With SevenNet-l3i5 (machine-learned potential), we obtain for Ta2TiCo9 [P-3m1] (uniaxial strain ε = -1.2% along [0001]) an energy difference ΔE with respect to the unstrained lattice of 1.348 meV/atom and a uniaxial tensile stress (negative in compression) of -3.040 GPa.